With GFN1-xTB (tight binding), we obtain for rock-salt silver(I) bromide in No. 225 a hole mass (harmonic mean over directions) of 0.694 m_e. Experimentally, it has a hole mass of 1.71 m_e (single crystal, polaron mass; one of two values from band anisotropy, cyclotron resonance).
With mBJ, we obtain for Ni2GeO4 in Fd-3m a hole mass (harmonic mean over directions) of 1.880 m_e and a largest spin moment on one atom of 1.779 μB. As measured, it has an ordered moment of 2.2 μB (cubic, for Ni, 4.2 K).
Calculations on Sc2InAl2N5 in No. 166 (-3.6% biaxial strain in the (11-20) plane) with DFT-PBE yield a hole mass (harmonic mean over directions) of 0.629 m_e, an energy relative to the unstrained cell of 43.36 meV/atom and a mean in-plane stress, positive in tension of -18.98 GPa.
With DFT (LDA), we obtain for Y3In5N8 in Cmm2 (+2.4% biaxial strain in the (001) plane) (remark: doubtful) a hole mass (harmonic mean over directions) of 0.516 m_e and an energy relative to the unstrained cell of 16.09 meV/atom.